Computed values

Task: estimate the r2SCAN+rVV10 result for C16H20CaO12P2 [P-1].
Answer: energy above the convex hull 120 meV atom⁻¹, E_coh 4.99 eV/atom and volumetric mass density 1.73 g cm⁻³